Calculated properties

compound  case  functional  remark  result
H3PO4 attack on Si(OH)2F-OH in water with cleavage of the Si-O bond  3 extra explicit H2O, [etchant] = 1 M, associative pathway  ωB97M-V/C-PCM//B3LYP-D4  this method missed its lab check; in ωB97M-V/SMD it lies below a neighboring minimum, so is no barrier from that side  Gibbs energy of the second transition state relative to the separated reactants (H transfer, 25 °C) 19.8 kJ/mol
hydrolysis of the Ge–Si bond in the SiGe cluster model GeH(GeH3)2-SiH3 by H2O in aqueous solution  direct reaction in pure water with 3 more waters included explicitly, no intermediate adduct  ωB97M-V/SMD//B3LYP-D4  this method missed its lab check; in ωB97M-V/SMD it lies below a neighboring minimum, so is no barrier from that side  Gibbs energy of the second transition state relative to the separated reactants (2 H transfers, 25 °C) 184.2 kJ/mol
the aqueous cleavage of the Si-N bond of Si(CH3)3-NHSiH3 (a cluster model of SiCN) by acid hydrolysis with H3O⁺  3 further explicit waters, etchant at 1 mol/L, associative path  LC-ωPBE-D3(BJ)/SMD//B3LYP-D4  this method missed its lab check; in ωB97M-V/SMD it lies below a neighboring minimum, so is no barrier from that side  Gibbs energy of the second transition state relative to the separated reactants (Si-N breaks, 25 °C) 33.5 kJ/mol
Si-O scission by HF with HOAc (aqueous, SiO2 modeled as the cluster Si(OSiH3)2F-OSiH3)  extra explicit H2O: 3, etchant: 1 mol/L, preassociated, mechanism: associative  ωB97M-V/SMD//B3LYP-D4  this method missed its lab check; in ωB97M-V/SMD it lies below a neighboring minimum, so is no barrier from that side  Gibbs energy of the second transition state relative to the separated reactants (H transfer, 25 °C) 37.0 kJ/mol; Gibbs energy of the third transition state relative to the separated reactants (Si-O breaks, 25 °C) 39.9 kJ/mol
Si–N bond scission by HF in water for the SiH(NH2)2–NHSiH3 cluster model of H-rich SiN_x or polysilazane  3 extra explicit H2O, [etchant] = 1 M, associative pathway  r2SCAN-D4/SMD//B3LYP-D4  this method missed its lab check; in ωB97M-V/SMD it lies below a neighboring minimum, so is no barrier from that side  Gibbs energy of the second transition state relative to the separated reactants (H transfer, 25 °C) -21.9 kJ/mol; Gibbs energy of the fourth transition state relative to the separated reactants (H transfer, 25 °C) -44.0 kJ/mol
HF2⁻-induced Si–Si cleavage of Si(SiH3)2(OH)-SiH3 in water (cluster model for Si)  3 extra explicit H2O, [etchant] = 1 M, associative pathway  LC-ωPBE-D3(BJ)/SMD//B3LYP-D4  this method missed its lab check; no saddle was found, so a constrained structure stands in for it  Gibbs energy of the second transition state relative to the separated reactants (Si-Si breaks, 25 °C) 97.6 kJ/mol
aqueous cleavage of the Si-O bond of Si(OSiH3)2(CH3)-OSiH3 (a cluster model of a low-k organosilicate) by water (helped by NH4⁺)  3 extra explicit H2O, [etchant] = 1 M, associative pathway  ωB97M-V/SMD//B3LYP-D4  this method missed its lab check; in ωB97M-V/SMD it lies below a neighboring minimum, so is no barrier from that side  Gibbs energy of the second transition state relative to the separated reactants (Si-O breaks and H transfer, 25 °C) 104.6 kJ/mol
the aqueous oxidation of the Ge-Ge bond of GeH(OH)2-GeH3 (a cluster model of germanium) by HO2⁻  3 further explicit waters, etchant at 1 mol/L, multistep oxidation  ωB97M-V/SMD//B3LYP-D4  this method missed its lab check; probably too high, as this functional overestimates saddles with a long O-O bond  Gibbs energy of the second transition state relative to the separated reactants (Ge-O forms, Ge-Ge breaks, O-O breaks and H transfer, 25 °C) 83.7 kJ/mol
the aqueous cleavage of the Ge-Si bond of GeH(GeH3)(SiH3)-SiH3 (a cluster model of SiGe) by water  3 further explicit waters, in pure water, direct path with no adduct  PBE0-D3(BJ)/SMD//B3LYP-D4  this method missed its lab check; in ωB97M-V/SMD it lies below a neighboring minimum, so is no barrier from that side  Gibbs energy of the second transition state relative to the separated reactants (2 H transfers, 25 °C) 184.4 kJ/mol
aqueous cleavage of the Si-O bond of Si(OH)3-OB(OH)3⁻ (a cluster model of borosilicate glass) by F⁻  3 extra explicit H2O, [etchant] = 1 M, associative pathway  ωB97M-V/SMD//B3LYP-D4  this method missed its lab check; in ωB97M-V/SMD it lies below a neighboring minimum, so is no barrier from that side; continuum solvation is poor at so high a charge  Gibbs energy of the second transition state relative to the separated reactants (H transfer, 25 °C) 71.5 kJ/mol
Si-O scission by HO2⁻(aq) (no O-O scission in the anion, SiO2 modeled as the cluster SiF3-OSi(OH)3)  3 extra explicit H2O, [etchant] = 1 M, associative pathway  LC-ωPBE-D3(BJ)/SMD//B3LYP-D4  this method missed its lab check; in ωB97M-V/SMD it lies below a neighboring minimum, so is no barrier from that side  Gibbs energy of the second transition state relative to the separated reactants (H transfer, 25 °C) -22.3 kJ/mol
Si-Ge scission by HF with HOAc (aqueous, SiGe modeled as the cluster SiH2(GeH3)-GeH3)  extra explicit H2O: 3, etchant: 1 mol/L, preassociated, mechanism: associative  PBE0-D3(BJ)/SMD//B3LYP-D4  this method missed its lab check; in ωB97M-V/SMD it lies below a neighboring minimum, so is no barrier from that side  Gibbs energy of the second transition state relative to the separated reactants (Si-Ge breaks, 25 °C) 98.6 kJ/mol; Gibbs energy of the third transition state relative to the separated reactants (H transfer, 25 °C) 85.9 kJ/mol
H3O⁺-assisted cleavage of the Si–N bond by HF in water for the Si(CH3)2(NH2)-NHSiH3 cluster model of SiCN  extra explicit H2O: 3, etchant: 1 mol/L, preassociated, mechanism: associative  LC-ωPBE-D3(BJ)/SMD//B3LYP-D4  this method missed its lab check; in ωB97M-V/SMD it lies below a neighboring minimum, so is no barrier from that side  Gibbs energy of the second transition state relative to the separated reactants (H transfer, 25 °C) -47.0 kJ/mol
H3O⁺-assisted hydrolytic Si–C bond rupture in aqueous medium (Si(OH)3-CH2CH2SiH3 cluster for SiC or SiCO)  with 3 extra water molecules treated explicitly, 1 mol L⁻¹ etchant, via a dissociative pathway  PBE0-D3(BJ)/SMD//B3LYP-D4  this method missed its lab check; no saddle was found, so a constrained structure stands in for it; probably too high, as the hydronium must stay beside the bond  Gibbs energy of the second transition state relative to the separated reactants (Si-O forms and H transfer, 25 °C) 114.5 kJ/mol
the aqueous cleavage of the Si-N bond of Si(NH2)F2-NHSiH3 (a cluster model of silicon nitride) by acid hydrolysis with H3O⁺  3 further explicit waters, etchant at 1 mol/L, associative path  PBE0-D3(BJ)/SMD//B3LYP-D4  this method missed its lab check; in ωB97M-V/SMD it lies below a neighboring minimum, so is no barrier from that side  Gibbs energy of the second transition state relative to the separated reactants (H transfer, 25 °C) -13.0 kJ/mol
reaction Si(OH)3-OAl(OH)2(H2O) + H2O assisted by H3PO4 (aqueous Si–O cleavage, Al silicate cluster model)  3 extra explicit H2O, [etchant] = 1 M, associative pathway  LC-ωPBE-D3(BJ)/SMD//B3LYP-D4  this method missed its lab check; in ωB97M-V/SMD it lies below a neighboring minimum, so is no barrier from that side; includes the metal's uptake of water; the metal may hold too few waters; forms with a further bridge, which can be much lower, were left out  Gibbs energy of the second transition state relative to the separated reactants (H transfer, 25 °C) 44.1 kJ/mol